Relaxed structures from a DFT study of a Ge dangling bond (backed by two Si and one Ge) near the interface of SiO2 on relaxed Si0.25Ge0.75(001)

They can include metastable forms and reference structures, such as a clean host or a free molecule. Learned potentials proposed many of the starting structures, and made any amorphous part.

A reaction's end (Ge70H4O72Si66, charge +1, net moment 1 μB), relaxed in HSE06:
212
Lattice="11.2212 0 0 0 11.2212 0 0.0683 0.5976 30.4881" pbc="T T T"
O 10.578 5.578 0.118
O 11.144 0.313 0.379
Ge 6.683 1.167 0.484
Ge 1.675 7.421 0.467
O 5.385 9.294 0.458
O 3.593 11.115 0.453
Si 4.805 4.824 0.715
Si 6.695 6.376 0.731
Si 0.978 1.486 0.798
Si 10.09 10.366 0.824
Si 9.644 4.498 0.885
Si 5.892 8.371 1.712
Si 2.773 0.377 1.812
Ge 5.68 2.931 1.919
Ge 2.91 5.818 1.867
Ge 8.346 0.19 2.027
Ge 0.112 8.637 1.959
Ge 11.063 3.042 2.105
Ge 8.324 5.749 2.332
Ge 4.18 1.611 3.321
Ge 1.468 4.409 3.324
Ge 4.299 7.27 3.272
Ge 7.06 9.819 3.316
Ge 1.587 10.029 3.302
Ge 9.871 7.276 3.416
Ge 9.713 1.602 3.503
Ge 7.018 4.187 3.577
Ge 0.045 0.14 4.742
Si 2.923 8.627 4.745
Ge 5.594 11.308 4.684
Si 2.838 3.011 4.757
Ge 0.039 5.785 4.779
Ge 5.573 5.756 4.782
Si 8.484 8.614 4.829
Si 8.441 2.941 4.993
Ge 1.445 1.598 6.125
Ge 1.483 7.227 6.114
Ge 7.069 7.167 6.136
Si 4.238 9.976 6.148
Ge 7.002 1.484 6.182
Si 4.186 4.368 6.161
Si 9.867 4.382 6.193
Si 9.866 9.984 6.159
Ge 2.854 0.16 7.549
Ge 5.64 8.595 7.544
Ge 0.037 2.985 7.573
Ge 5.594 2.965 7.557
Ge 2.832 5.776 7.568
Ge 8.465 5.766 7.583
Ge 0.036 8.598 7.564
Ge 8.472 11.343 7.586
Ge 4.21 1.581 9.009
Ge 9.847 1.579 8.989
Ge 7.056 4.335 8.981
Ge 1.447 4.363 9.001
Ge 4.23 7.2 8.974
Ge 9.838 7.2 9.001
Ge 1.462 9.976 8.996
Ge 7.059 9.953 8.997
Si 2.849 2.998 10.409
Si 8.475 2.971 10.39
Ge 11.223 5.744 10.41
Ge 5.617 5.756 10.386
Si 2.862 8.588 10.4
Si 8.44 8.588 10.403
Ge 0.032 11.38 10.422
Ge 5.645 11.379 10.412
Si 9.813 9.964 11.738
Ge 1.468 1.613 11.802
Ge 7.088 1.602 11.791
Si 9.825 4.332 11.776
Si 4.217 4.37 11.768
Ge 1.459 7.159 11.76
Ge 7.034 7.184 11.774
Si 4.244 9.963 11.756
Ge 11.185 8.547 13.094
Ge 11.245 3.014 13.224
Ge 5.662 3.058 13.167
Ge 2.832 5.718 13.213
Ge 8.429 5.724 13.151
Ge 5.589 8.575 13.199
Ge 2.915 11.387 13.159
Ge 8.492 11.367 13.189
Ge 1.399 9.959 14.421
Ge 4.346 1.608 14.581
Ge 9.845 1.604 14.639
Ge 9.839 7.093 14.556
Ge 4.141 7.192 14.644
Ge 7.092 9.924 14.58
Ge 1.45 4.348 14.733
Ge 7.005 4.462 14.688
Si 8.513 8.53 15.933
Si 2.662 8.601 15.926
Ge 0.093 11.35 15.948
Si 2.891 2.875 16.041
Si 8.436 3.023 15.993
Ge 5.764 11.373 15.999
Ge 11.24 5.821 16.14
Ge 5.572 5.921 16.145
Ge 3.776 10.378 17.03
Si 2.051 0.868 17.12
Si 10.314 9.52 17.106
Si 7.219 1.559 17.345
Si 0.83 7.842 17.262
Si 4.269 4.298 17.381
Si 7.07 7.387 17.431
Ge 9.917 4.202 17.496
H 10.941 3.155 17.958
O 8.42 0.913 18.287
O 7.766 6.268 18.367
Si 5.546 2.671 18.543
O 3.302 5.085 18.486
O 6.5 8.541 18.459
H 3.982 10.018 18.498
O 9.893 9.958 18.634
O 1.863 0.821 18.773
O 1.015 7.714 18.905
O 4.361 1.612 18.957
Si 8.891 5.5 19.232
Si 9.01 11.092 19.377
O 0.904 5.232 19.642
Si 2.93 1.599 19.714
O 2.287 3.057 19.836
Si 2.393 4.637 19.754
O 9.951 6.604 19.779
O 6.216 3.181 19.92
Si 0.33 6.709 19.977
Si 6.658 9.161 19.951
O 7.709 10.379 20.026
O 9.97 0.619 20.463
O 8.152 4.823 20.508
O 5.212 9.693 20.477
Si 6.709 4.265 20.991
O 7.15 8.016 21
O 2.998 5.136 21.149
O 5.589 5.427 21.051
O 3.19 1.011 21.175
O 3.982 7.52 21.27
O 0.673 7.156 21.482
Si 4.231 5.987 21.707
Si 4.426 9.004 21.725
Si 10.568 11.477 21.938
O 3.135 9.845 22.183
O 10.067 9.965 22.168
O 0.957 11.468 22.171
O 6.855 3.495 22.386
Si 2.562 11.356 22.366
Si 6.937 8.008 22.609
O 5.543 8.807 22.908
O 9.917 1.251 23.022
Si 0.506 6.91 23.067
O 6.893 6.496 23.161
O 4.213 5.837 23.313
O 11.021 5.493 23.378
O 8.149 8.697 23.369
Si 9.669 9.154 23.491
O 10.749 8.002 23.712
O 3.1 0.654 23.8
O 1.926 7.002 23.811
Si 6.577 3.053 23.908
O 5.207 2.223 24.056
Si 9.342 1.962 24.349
O 7.733 2.023 24.351
O 9.88 3.459 24.363
Si 3.206 6.309 24.49
Si 10.139 5.002 24.638
Si 7.172 5.928 24.654
O 6.563 4.427 24.786
O 8.77 5.835 24.828
O 9.675 10.073 24.782
Si 4.089 1.383 24.859
O 2.803 5.014 25.35
O 3.934 7.387 25.443
O 9.816 1.222 25.709
O 3.204 2.443 25.685
O 6.527 6.988 25.709
O 4.755 11.578 25.939
O 10.972 5.167 26.005
Si 10.227 10.913 25.998
O 0.618 10.777 26.117
Si 3.225 3.877 26.399
Si 5.193 7.594 26.434
O 5.223 9.159 26.865
O 4.655 4.192 27.077
Si 4.51 10.582 27.204
O 9.582 10.305 27.355
O 2.907 10.433 27.379
Si 1.426 11.026 27.499
O 2.19 3.842 27.615
Si 10.732 5.082 27.586
O 1.328 1.376 27.813
O 5.014 6.717 27.785
O 9.232 5.587 27.953
O 10.945 3.561 28.142
Si 5.239 5.17 28.211
O 6.799 4.761 28.348
O 0.58 6.092 28.28
Si 1.177 2.868 28.375
O 5.042 11.161 28.646
Si 10.302 9.757 28.688
O 0.639 10.23 28.673
O 10.341 8.16 28.871
Si 8.073 5.435 29.06
Si 0.173 7.083 29.493
H 7.445 2.328 29.738
O 4.524 4.985 29.653
O 7.54 6.831 29.743
O 1.555 2.841 29.941
O 9.502 10.389 29.937
O 8.673 4.484 30.25
Si 5.105 11.329 30.274
H 2.754 9.04 30.436

A reaction's end (Ge70H4O72Si66, charge +1, net moment 1 μB), relaxed in HSE06:
212
Lattice="11.2212 0 0 0 11.2212 0 0.0683 0.5976 30.4881" pbc="T T T"
O 10.585 5.566 0.125
O 11.153 0.31 0.375
Ge 6.692 1.174 0.493
Ge 1.684 7.422 0.48
O 5.391 9.3 0.461
O 3.598 11.12 0.462
Si 4.809 4.827 0.727
Si 6.692 6.381 0.739
Si 0.985 1.482 0.808
Si 10.098 10.368 0.834
Si 9.644 4.498 0.902
Si 5.899 8.375 1.714
Si 2.777 0.383 1.822
Ge 5.691 2.936 1.922
Ge 2.92 5.822 1.874
Ge 8.357 0.192 2.028
Ge 0.121 8.643 1.961
Ge 11.071 3.04 2.105
Ge 8.326 5.759 2.335
Ge 4.192 1.614 3.326
Ge 1.476 4.409 3.328
Ge 4.315 7.272 3.278
Ge 7.067 9.822 3.318
Ge 1.601 10.031 3.311
Ge 9.883 7.28 3.421
Ge 9.727 1.6 3.511
Ge 7.029 4.19 3.584
Ge 0.056 0.142 4.734
Si 2.939 8.633 4.736
Ge 5.606 11.311 4.675
Si 2.85 3.016 4.751
Ge 0.05 5.788 4.768
Ge 5.587 5.752 4.776
Si 8.499 8.621 4.82
Si 8.459 2.946 4.982
Ge 1.457 1.601 6.119
Ge 1.498 7.231 6.106
Ge 7.083 7.172 6.127
Si 4.253 9.981 6.145
Ge 7.016 1.491 6.174
Si 4.197 4.373 6.162
Si 9.882 4.386 6.192
Si 9.878 9.99 6.159
Ge 2.87 0.167 7.527
Ge 5.613 2.97 7.533
Ge 2.843 5.783 7.546
Ge 0.057 8.604 7.537
Ge 5.658 8.601 7.521
Ge 0.051 2.989 7.554
Ge 8.481 5.772 7.561
Ge 8.486 11.355 7.564
Ge 4.229 1.588 8.99
Ge 9.862 1.584 8.979
Ge 7.074 4.34 8.965
Ge 1.463 4.368 8.984
Ge 4.247 7.207 8.956
Ge 9.863 7.205 8.976
Ge 1.48 9.983 8.979
Ge 7.078 9.959 8.978
Si 2.872 3.007 10.374
Si 8.493 2.981 10.366
Ge 11.236 5.744 10.379
Ge 5.634 5.762 10.351
Si 2.883 8.598 10.368
Si 8.474 8.6 10.358
Ge 0.052 11.384 10.393
Ge 5.665 11.389 10.378
Si 4.24 4.371 11.741
Ge 1.478 7.163 11.723
Ge 7.077 7.188 11.72
Si 4.262 9.976 11.728
Si 9.837 9.968 11.714
Ge 1.486 1.631 11.771
Ge 7.108 1.608 11.768
Si 9.842 4.339 11.761
Ge 5.683 3.064 13.14
Ge 8.437 5.728 13.121
Ge 11.191 8.524 13.056
Ge 5.656 8.6 13.123
Ge 2.94 11.413 13.12
Ge 0.042 3.023 13.199
Ge 2.843 5.718 13.166
Ge 8.524 11.381 13.153
Ge 1.372 9.997 14.359
Ge 4.26 7.146 14.537
Ge 9.839 7.097 14.537
Ge 7.127 9.939 14.546
Ge 4.349 1.627 14.572
Ge 9.864 1.616 14.62
Ge 1.482 4.349 14.71
Ge 7.023 4.462 14.668
Si 2.959 8.798 15.64
Si 8.51 8.534 15.911
Ge 0.122 11.373 15.939
Si 2.899 2.89 16.046
Si 8.455 3.036 15.976
Ge 5.861 11.439 15.96
Ge 11.212 5.774 16.105
Ge 5.602 5.91 16.143
H 2.089 7.997 16.815
Ge 3.886 10.474 16.993
Si 2.073 0.879 17.119
Si 10.268 9.586 17.087
Si 7.241 1.617 17.362
Si 4.262 4.316 17.386
Si 7.078 7.394 17.421
Si 0.582 7.762 17.361
Ge 9.912 4.194 17.505
H 10.948 3.158 17.965
O 8.42 0.97 18.324
O 7.792 6.296 18.367
O 6.491 8.55 18.431
O 3.292 5.12 18.482
Si 5.517 2.671 18.551
O 9.86 9.998 18.621
O 1.867 0.792 18.768
O 4.349 1.572 18.914
O 0.851 7.718 18.97
Si 8.859 5.467 19.245
Si 8.983 11.118 19.398
Si 2.931 1.588 19.701
Si 2.397 4.639 19.749
O 0.903 5.228 19.659
O 2.301 3.055 19.777
O 9.905 6.522 19.899
Si 6.625 9.168 19.929
O 6.097 3.148 19.977
O 7.672 10.393 20.012
Si 0.278 6.661 20.067
O 5.159 9.681 20.417
O 9.946 0.617 20.493
O 8.088 4.746 20.465
Si 6.652 4.24 21.011
O 7.118 8.026 20.979
O 5.574 5.439 21.073
O 3.189 1.035 21.174
O 2.996 5.109 21.154
O 3.938 7.517 21.253
O 0.674 7.132 21.54
Si 4.206 5.994 21.717
Si 4.389 9.007 21.69
Si 10.56 11.48 21.964
O 3.106 9.858 22.149
O 10.103 9.954 22.186
O 0.951 11.512 22.17
O 6.84 3.49 22.406
Si 2.555 11.375 22.365
Si 6.913 8.027 22.593
O 5.512 8.822 22.867
O 9.886 1.235 23.048
Si 0.486 6.899 23.129
O 6.886 6.523 23.165
O 4.183 5.866 23.321
O 8.119 8.745 23.333
O 11.024 5.47 23.412
Si 9.649 9.157 23.503
O 10.693 7.975 23.74
O 3.103 0.652 23.799
Si 6.56 3.061 23.933
O 1.902 7.025 23.872
O 5.191 2.231 24.067
O 7.713 2.031 24.381
Si 9.321 1.953 24.379
O 9.867 3.445 24.38
Si 3.195 6.323 24.522
Si 10.127 4.986 24.666
Si 7.163 5.944 24.659
O 6.54 4.448 24.787
O 8.76 5.829 24.826
O 9.652 10.071 24.793
Si 4.079 1.384 24.873
O 2.804 5.017 25.364
O 3.936 7.398 25.462
O 9.794 1.21 25.734
O 3.19 2.445 25.689
O 6.529 7.009 25.711
O 4.749 11.58 25.946
O 10.959 5.154 26.028
Si 10.213 10.9 26.018
O 0.605 10.77 26.12
Si 3.22 3.875 26.416
Si 5.197 7.602 26.454
O 5.224 9.166 26.881
O 4.653 4.188 27.088
Si 4.506 10.588 27.22
O 9.574 10.283 27.368
O 2.9 10.435 27.376
Si 1.418 11.023 27.503
O 2.181 3.84 27.623
Si 10.729 5.077 27.614
O 1.318 1.375 27.807
O 5.021 6.711 27.792
O 9.228 5.583 27.966
O 10.942 3.556 28.164
Si 5.242 5.164 28.225
O 0.582 6.091 28.29
Si 1.175 2.861 28.389
O 6.801 4.755 28.353
Si 10.3 9.746 28.706
O 0.636 10.225 28.675
O 5.035 11.173 28.655
O 10.346 8.151 28.885
Si 8.07 5.431 29.077
Si 0.182 7.078 29.511
H 7.451 2.322 29.739
O 4.525 4.983 29.662
O 7.535 6.83 29.747
O 1.571 2.828 29.947
O 9.503 10.386 29.949
O 8.672 4.482 30.265
Si 5.111 11.339 30.288
H 2.758 9.038 30.435
